Simulation summary

| formula | symmetry | system | theory | remark | result | experiment |
|---|---|---|---|---|---|---|
| Pd6ZrLa | P4/mmm | +1.5% uniaxial deformation along [100] | DFT (PBEsol) | - | near-Fermi-level density of states (DOS, window half-width ≈ 0.2 eV) 0.184 states/eV per atom; strain energy 2.007 meV/atom; uniaxial stress (tension positive) 2.553 GPa | - |
| YScPt2 | P4/mmm | - | DFT (r2SCAN) | - | near-Fermi-level density of states (DOS, window half-width ≈ 0.2 eV) 0.546 states/eV per atom; avg. Fermi velocity v_F 6.947 10⁵ m/s; Voigt–Reuss–Hill shear modulus 41.02 GPa; Hill Young's modulus E_H 111.7 GPa; elastic constant C11 178.5 GPa; elastic constant C12 106.8 GPa | - |
| RhV7 | I4/mmm | (001)-plane biaxial strain: -3%, cell clamped out of plane | DFT (PBEsol) | doubtful: the average over energy may be far from the value at the Fermi level itself, and can even change the other way | near-Fermi-level density of states (DOS, window half-width ≈ 0.2 eV) 0.775 states/eV per atom | - |
| zirconium disilicide | Cmcm | - | DFT (r2SCAN) | - | near-Fermi-level density of states (DOS, window half-width ≈ 0.2 eV) 0.233 states/eV per atom; Voigt–Reuss–Hill shear modulus 99.87 GPa; Hill Young's modulus E_H 238.5 GPa; isotropic Poisson ratio (VRH) 0.194; speed of sound (longitudinal, polycrystalline) 7.349 km s⁻¹; transverse sound velocity v_t of the polycrystalline aggregate 4.528 km s⁻¹ | Young's modulus 234.8 GPa (ceramic, 293 K, hot pressed, grain size 20-30 um), Poisson's ratio 0.22 |